Crystal, Symmetry, Method, Remark, Formation enthalpy [eV per atom]
PdAu2Zn2, R-3m, vdW-DF-cx, doubtful: it includes the strain energy of another functional's geometry, -0.31
yttrium gold oxide YAuO2, "R-3m, rhombohedral", SCAN+rVV10, -, -2.54
Lu-Ir-Ga compound Lu2Ir3Ga, "R-3m, rhombohedral", optB88-vdW, doubtful: it includes the strain energy of another functional's geometry, -0.87
Zn-Co-Ni compound Zn2CoNi, "C2/m, monoclinic", SevenNet-l3i5 (machine-learned potential), -, -0.06
Na2TlBiI3Br3, "P1, triclinic", PBEsol+D3(BJ), doubtful: it includes the strain energy of another functional's geometry, -1.18
BaMgZn, P4/nmm, PBEsol, -, -0.13
CaPbSn2Te4, P2/m, HSE06, doubtful: it includes the strain energy of another functional's geometry, -0.69
hafnium zirconium tin sulfide HfZrSnS6, "P312, trigonal", r2SCAN, doubtful: it includes the strain energy of another functional's geometry, -1.32